First-principles data

Q: What does SevenNet-l3i5+D3(BJ) (machine-learned potential) give for K4SrSe2F2 (#123) (-1.2% [001] uniaxial strain)?
A: The energy difference ΔE with respect to the unstrained lattice is 0.167 meV per atom and the uniaxial stress (+ tensile, − compressive) is -0.109 GPa.